B6N5Sb (Cm); PET-OMAD-S (machine-learned potential) (remark: doubtful: it includes the strain energy of another functional's geometry); formation energy -0.70 eV/atom
ZrGe3Si2N8 (C2); DFT (PBEsol); mean electron effective mass 0.35 m_e
WMo3O12 (Pm), +1.2% biaxial strain in the (001) plane; r2SCAN+rVV10; volume 12.4 Å³/atom
AuCo₄GaS₈ (No. 216); DFT (PBE); elastic constant C44 56.29 GPa; Poisson's ratio (Hill average) 0.301; longitudinal speed of sound in a polycrystal 5.630 km/s; transverse speed of sound in a polycrystal 3.004 km/s; elastic Debye temperature 394.3 K
Cu₂PBr (No. 187), at 4 GPa; optB88-vdW; volume 19.6 Å³/atom
Ba₂GdTl₁₀In (No. 71); PBE+U; largest spin moment on one atom 7.020 μB
InGa₂AlO₆ (No. 146); PBE0@PBE; calculated band gap 5.03 eV
SnSi₂O₆ (No. 5), at 9 GPa; r2SCAN meta-GGA; mean electron effective mass 0.51 m_e
Sn₂GeSi₂ (No. 160), -1% biaxial strain in the (0001) plane; DFT-LDA; density of states within about 0.2 eV of the Fermi level 0.028 states/eV per atom; energy relative to the unstrained cell 2.503 meV/atom; mean in-plane stress, positive in tension -1.617 GPa
Hf₂C (No. 166); r2SCAN meta-GGA; volume 16.3 Å³/atom
SnSi4Ge5 (Cm); GFN1-xTB (tight binding); calculated smallest direct gap 0.697 eV
alpha-SnSe (No. 62), -1.6% biaxial strain in the (100) plane; PBE0@PBE; calculated band gap 1.41 eV; vs experimental value: unstrained SnSe (Pnma): band gap = 0.9 eV (approximate)